Formula  Symmetry  System  Method  Remark  Formation energy per atom [eV per atom]
GeZrBi2Br2  -  nanosheet  MACE-MPA-0 (machine-learned potential)  -  -0.44
Co6MoSi6  P6/mmm  -  DFT-PBE  -  -0.47
K3RbSeTe4  Ima2  -  SCAN  doubtful: it includes the strain energy of another functional's geometry  -0.70
SnSSe  P3m1  -  DFT (LDA)  -  -0.40